a Ti4SiC2S(11-20) slab (P-6m2) (7.7 Å thick film) was studied in LDA, where its work function Φ equals 3.75 eV. The (100) surface of NiIn3 (P42/mnm) (10.1 Å film) was studied in HSE06, where its work function Φ equals 4.07 eV. a Mg2LaPd2(100) slab (I4/mmm) (8.2 Å thick film) was studied in PBEsol, where its work function Φ equals 3.59 eV. a SrPtAl2(11-20) slab (R-3m) (10.8 Å thick film) was studied in HSE06, where its work function Φ equals 3.70 eV.